Simulation summary

At the r²SCAN level, the (001) surface of ScCoPdIn [P4/nmm] shows a surface energy of 1.56 J/m2. According to r²SCAN, the (121) surface plane of ordered Zr0.5Ti0.5O2 [P2/c] has a surface energy of 0.88 J/m2. According to r²SCAN, the (011) surface of LiLa3HfTiO9 [P-1] has a surface energy of 1.23 J/m2. According to r²SCAN, the (110) surface of BeAl2GeN4 [Pc] (remark: may be polar) has a surface energy of 2.29 J/m2.